Simulation summary

crystal, space group, case, theory, remark, result, lab value
orthorhombic Mg2PN3, "Cmc21, No. 36", "uniaxial [001] strain of +1%, laterally clamped", r²SCAN+D3(BJ), -, lowest optical phonon at the zone centre (negative if imaginary) 239.7 cm⁻¹; mean electronic relative permittivity 3.965; long-wavelength refractive index (mean over directions) 1.991, -
tetragonal Au4Ag, "I4/mmm, No. 139", -, LDA, -, density of states within about 0.2 eV of the Fermi level 0.309 states/eV per atom, -
orthorhombic Al5NAs4, "Imm2, No. 44", -, PET-OMat-S (machine-learned potential), -, formation energy -0.51 eV/atom, -
Ti3Co2Ag3, P-62m, -, PBEsol, -, bulk modulus 156 GPa, -
monoclinic Li4H2O2BrCl, "Pm, No. 6", -, SevenNet-l3i5 (machine-learned potential), -, formation energy -1.58 eV/atom, -
SnCl3, C2/m, at 2 GPa, HSE06+D3, "doubtful: the cells may differ in a second way, such as a distortion that only some of them made, so their differences needn't come from the stated change", volume 29.0 Å³/atom, -
α-B, R-3m, at 10 GPa, PET-OMAD-S (machine-learned potential), -, elastic constant C44 224.0 GPa; Poisson's ratio (Hill average) 0.123; longitudinal speed of sound in a polycrystal 14.12 km/s; transverse speed of sound in a polycrystal 9.261 km/s; elastic Debye temperature 1592 K, "B (phase not stated) at ambient pressure: Poisson's ratio = 0.21 (fiber), longitudinal speed of sound = 13.9 km/s, transverse speed of sound = 9 km/s, Debye temperature = 1250 K (mean value)"
BaSr2Y4O9, R3, -, GAM, -, electron effective mass 0.46 m_e, -
TiV3C2P2, P3m1, -, PBEsol, -, resistivity at 300 K 23.2 μΩ cm, -
tetragonal Ta3W2Ru, "P4/mmm, No. 123", -, HSEsol, -, bulk modulus 283 GPa, -
tetragonal GeSbO2I, "I4mm, No. 107", -, HSE06, -, calculated smallest direct gap 2.664 eV, -
monoclinic YInGe2O7, "C2, No. 5", biaxially strained by +1% in the (001) plane, r²SCAN, -, calculated band gap 3.56 eV, -
NbNi2, Cmcm, "+1.6% biaxial strain in the (001) plane, other dimensions held", HSE06, doubtful, "density of states within about 0.2 eV of the Fermi level 0.353 states/eV per atom; energy relative to the unstrained cell 10.39 meV/atom; mean in-plane stress, positive in tension 7.732 GPa", -
rhombohedral SrPd2Zn, "R-3m, No. 166", -, PBEsol, -, "resistivity times mean free path, ρλ (mean over directions) 16.73 10⁻¹⁶ Ω m²; resistivity times mean free path, ρλ (in the basal plane) 14.03 10⁻¹⁶ Ω m²; resistivity times mean free path, ρλ (along c) 27.16 10⁻¹⁶ Ω m²; Poisson's ratio (Hill average) 0.291; longitudinal speed of sound in a polycrystal 3.654 km/s; transverse speed of sound in a polycrystal 1.983 km/s", -
tetragonal SrMgAg5, "I-4m2, No. 119", -, PBEsol, -, bulk modulus 72 GPa, -
La2Zn3Hg3Si2, C2, -, r²SCAN, -, volume 21.0 Å³/atom, -